| compound | space group | method | formation energy [eV per atom] |
|---|---|---|---|
| tetragonal AuLa2Sb4 | P-4m2 | r²SCAN+rVV10 | -0.94 |